First-principles data

[DFT-HSE06] BaH4O3 (#26): lattice constant a = 3.891 Å, b lattice parameter = 6.385 Å, length of lattice vector c = 7.007 Å
[DFT-r2SCAN] Chevrel-phase Mo3S4, vanadium incorporated on the Mo sublattice, substitution level 1/12: lattice constant a = 9.260 Å, length of lattice vector c = 10.90 Å, average distance from the dopant site to its 10 nearest neighbors = 2.646 Å, volumetric strain based on volume per atom = -0.079 %
[DFT-r2SCAN] rutile SnO2, Au incorporated on the Sn sublattice, 25% Au substitution: lattice constant a = 4.803 Å, length of lattice vector c = 3.196 Å
[r2SCAN+rVV10] Cu2InBi2Se2O4 (#139), Fe incorporated on the Bi sublattice, substitution level 1/8: lattice constant a = 3.781 Å, length of lattice vector c = 24.48 Å, average distance from the dopant site to its 4 nearest neighbors = 1.837 Å, volumetric strain based on volume per atom = -1.505 %